DFT (PBEsol) predicts that the Mn₂Ni₄Zn₃ (001) surface (C2/m, #12) (22.1-Å-thick slab) has a surface energy of 1.81 J/m2.